With hybrid DFT (HSE06), we obtain for Ga3AgCa (space group No. 119) (remark: without LO-TO splitting) a top optical phonon of 234 cm-1.

Calculations on AgCuS (space group Cmcm) (-3% biaxial strain in the (001) plane) with DFT (r2SCAN) (remark: without LO-TO splitting) yield a top optical phonon of 329 cm-1.

Calculations on Al3In2N5 (space group Immm) with SevenNet-0 (machine-learned potential) (remark: without LO-TO splitting) yield a top optical phonon of 631 cm-1.

Calculations on Al9Ag2Cu4 (space group No. 12) with EAM (force field) (remark: without LO-TO splitting) yield a top optical phonon of 292 cm-1.

With DFT-LDA, we obtain for InFe4Ti (space group No. 216) (remark: doubtful; without LO-TO splitting) a top optical phonon of 377 cm-1.

With PET-OMat-S (machine-learned potential), we obtain for Zn2CuAu (space group No. 59) (remark: without LO-TO splitting) a top optical phonon of 197 cm-1.

With DFT (r2SCAN), we obtain for AgCuBa4Si6 (space group No. 42) (remark: without LO-TO splitting) a top optical phonon of 408 cm-1.

Calculations on Hf4Si2CN (space group No. 164) with MACE-MPA-0 (machine-learned potential) (remark: without LO-TO splitting) yield a top optical phonon of 451 cm-1.

With PET-OMAD-S (machine-learned potential), we obtain for Hg3Cd4Se3Te4 (space group No. 160) (remark: without LO-TO splitting) a top optical phonon of 179 cm-1.

With DFT (PBEsol), we obtain for Ta2Mo5Co (space group Pmmm) (remark: without LO-TO splitting) a top optical phonon of 258 cm-1.

With MACE-MPA-0 (machine-learned potential), we obtain for Ta4W5 (space group I4/mmm) (remark: without LO-TO splitting) a top optical phonon of 179 cm-1.

With MACE-MPA-0 (machine-learned potential), we obtain for NbHfAgC (space group No. 10) (remark: without LO-TO splitting) a top optical phonon of 508 cm-1.

With vdW-DF2, we obtain for CuKH3 (space group No. 139) (remark: without LO-TO splitting) a top optical phonon of 1647 cm-1.

With SevenNet-l3i5 (machine-learned potential), we obtain for MnCdSSe (space group No. 25) (remark: without LO-TO splitting) a top optical phonon of 250 cm-1.

Calculations on SnHgCu2SeS2Te (space group No. 8) with DFT (PBEsol) (remark: without LO-TO splitting) yield a top optical phonon of 293 cm-1.

Calculations on Ga7N3As4 (space group No. 160) with MACE-MPA-0 (machine-learned potential) (remark: without LO-TO splitting) yield a top optical phonon of 584 cm-1.